Simulation summary

Task: estimate the rVV10 result for SnGe2Sb6S3Te9 (space group Cm).
Answer: mixing enthalpy with respect to R3m GeSb2STe3 and R3m SnSb2STe3 0.020 meV atom⁻¹